With DFT (PBE), we obtain for InSc2N3 (space group P-3m1, trigonal) an energy relative to the C2/m ordering with 44% unlike pairs of -5.282 meV/atom.
Calculations on CuPd3 (space group Pmmm, orthorhombic) with EAM (force field) (remark: without LO-TO splitting) yield a highest-frequency Γ mode without LO–TO splitting of 225 cm^-1.